First-principles data

crystal; symmetry; system; functional; remark; lattice contribution to the thermal conductivity at 200 K [W/(m·K)]; lattice contribution to the thermal conductivity at 400 K [W/(m·K)]; lattice contribution to the thermal conductivity at 600 K [W/(m·K)]
4H-silicon carbide; -; S substitutional on C, 4H, C h-site, charge state 0, defect density 1e20 cm-3, isotropic average; HSE06 (partly with r2SCAN force constants) + T-matrix and Boltzmann transport; "the same calculation in r2SCAN missed its lab check; from a small supercell, whose images affect the defect strongly"; 469; 182; 118
rhombohedral indium gallium zinc oxide; R3m, no. 160; Fe substitutional on In, ordered supercell, charge state 0, 5 unpaired spins, 1E+20 defects/cc, isotropic average; PBEsol (partly with r2SCAN force constants) + T-matrix and Boltzmann transport; "the same calculation in r2SCAN missed its lab check; leaves out scattering by the defect's spin or reorientation; the real, disordered material conducts heat much less well"; 37.5; 15.6; 9.75